Simulation summary

- layered hexagonal AlN alloyed with B and La (8.33% and 8.33% of the cation sublattice, respectively), flat layers imposed, fully relaxed, single Al40B4La4N48 SQS: PBEsol (remark: not checked against measurements) lattice parameter a 3.373 angstrom, unit-cell dimension along the c axis 4.281 angstrom
- Se-substituted zinc blende ZnO (2.08% of anion sites), fully relaxed Zn48O47Se supercell: r2SCAN (remark: not checked against measurements) lattice parameter a 4.574 angstrom
- anatase TiO2 with 1 Zn for Ti and 2 F for O in 16 formula units, lowest arrangement found, stress-free, space group P-4m2, the ideal anatase cell's axes a ≤ b: r2SCAN+rVV10 (remark: not checked against measurements) lattice parameter a 3.788 angstrom, unit-cell edge length b 3.788 angstrom, length of lattice vector c 9.533 angstrom, cell volume per formula unit 34.20 Å3
- hexagonal wurtzite Zn0.67Mg0.33O with 4.17% anion-site Se doping, fully relaxed, single Zn32Mg16O46Se2 SQS: r2SCAN (remark: not checked against measurements) lattice parameter a 3.278 angstrom, unit-cell dimension along the c axis 5.220 angstrom
- perovskite BaTiO3 with 2 Nd for Ba and 1 Ba vacancy in 8 formula units, lowest arrangement found, stress-free, space group P4mm, pseudocubic axes a ≤ b ≤ c: PBEsol (remark: not checked against measurements) lattice parameter a 3.910 angstrom, unit-cell edge length b 3.910 angstrom, length of lattice vector c 3.998 angstrom, cell volume per formula unit 61.11 Å3, ⟨B–X–B⟩ angle (B = octahedral cation, X = bridging anion) 169.4 °
- layered hexagonal AlN alloyed with Zn and Zr (8.33% and 8.33% of the cation sublattice, respectively), flat layers imposed, wz (0001) in-plane lattice, ε_∥ = +3%, 1 SQS, Al40Zn4Zr4N48: PBEsol (remark: not checked against measurements) lattice parameter a 3.267 angstrom, unit-cell dimension along the c axis 4.378 angstrom
- planar-constrained hexagonal h-ZnO with 8.33% of the cations replaced by Cd, wz (0001) in-plane lattice, ε_∥ = -1%, 1 SQS, Zn44Cd4O48: r2SCAN+rVV10 (remark: not checked against measurements) lattice parameter a 3.224 angstrom, unit-cell dimension along the c axis 4.789 angstrom
- layered hexagonal AlN alloyed with Ca and Ge (16.7% and 16.7% of the cation sublattice, respectively), flat layers imposed, fully relaxed, single Al32Ca8Ge8N48 SQS: PBEsol (remark: not checked against measurements) lattice parameter a 3.412 angstrom, unit-cell dimension along the c axis 4.332 angstrom
- wurtzite GaN co-doped with Li (16.7% of cation sites) and Ta (16.7% of cation sites), fully relaxed, single Ga32Li8Ta8N48 SQS: PBEsol (remark: not checked against measurements) lattice parameter a 3.261 angstrom, unit-cell dimension along the c axis 5.127 angstrom
- layered hexagonal (held flat) GaN with Mg on 12.5% of the cation sites and W on 4.17% of the cation sites, stress-free, one quasi-random Ga40Mg6W2N48 cell: PBEsol (remark: not checked against measurements) lattice parameter a 3.349 angstrom, unit-cell dimension along the c axis 4.658 angstrom
- perovskite BaTiO3 with 2 Ba replaced by Bi and 2 Ti by Sc in a supercell of 8 formula units, single SQS, zero stress, space group Cm, pseudocubic a ≤ b ≤ c: r2SCAN+rVV10 (remark: not checked against measurements) lattice parameter a 3.989 angstrom, unit-cell edge length b 3.989 angstrom, length of lattice vector c 4.155 angstrom, cell volume per formula unit 66.13 Å3, ⟨B–X–B⟩ angle (B = octahedral cation, X = bridging anion) 169.8 °, largest cell-angle deviation Δθ_max from 90° 0.3 °
- rs-ZnO with 4.17 cation% Co, fully relaxed, single Zn46Co2O48 SQS: r2SCAN+rVV10 (remark: not checked against measurements) lattice parameter a 4.253 angstrom
- AlN, layered hexagonal, buckling suppressed by constraint, Si dopant on 6.25% and compensating V_cation on 2.08% of cation sites, wz (0001) in-plane lattice, ε_∥ = -3%, 1 SQS, Al44Si3N48: PBEsol (remark: not checked against measurements) lattice parameter a 3.011 angstrom, unit-cell dimension along the c axis 4.650 angstrom
- polar Pca2₁ Hf0.5Zr0.5O2 with cation-site La and anion-site H fractions of 3.12% and 1.56% respectively, fully relaxed, single Zr16Hf15LaO63H SQS: r2SCAN+rVV10 (remark: not checked against measurements) lattice parameter a 5.262 angstrom, cell parameter b 5.057 angstrom, unit-cell dimension along the c axis 5.082 angstrom
- layered hexagonal AlN alloyed with Zn and Hf (16.7% and 16.7% of the cation sublattice, respectively), flat layers imposed, wz (0001) in-plane lattice, ε_∥ = +1%, 1 SQS, Al32Zn8Hf8N48: PBEsol (remark: not checked against measurements) lattice parameter a 3.251 angstrom, unit-cell dimension along the c axis 4.544 angstrom
- silicon (Si) (#194), 2H diamond polytype: PBEsol lattice parameter a 3.826 angstrom, length of lattice vector c 6.327 angstrom